Calculated properties

Q: What does r2SCAN give for interstitial Na diffusion in W2N (No. 141)?
A: The QTAIM (Bader) net atomic charge of Na at the saddle point is 0.64 e, the magnetic moment of Na at the transition state is 0 Bohr magnetons, the relaxation volume at the saddle point is 18.8 Å^3, the minimum Na-W distance at the transition state is 2.25 Å and the minimum Na-N distance at the transition state is 2.30 Å.

Q: What does r2SCAN give for interstitial Na diffusion in RuSi (No. 221)?
A: The QTAIM (Bader) net atomic charge of Na at the saddle point is 0.66 e, the magnetic moment of Na at the transition state is 0 Bohr magnetons, the relaxation volume at the saddle point is 28.2 Å^3, the minimum Na-Si distance at the transition state is 2.27 Å and the minimum Na-Ru distance at the transition state is 2.33 Å.